Simulation summary

With hybrid DFT (HSE06), we obtain for MgCu₂SnSeTe₃ (Cm) a computed energy gap of 0.9 eV.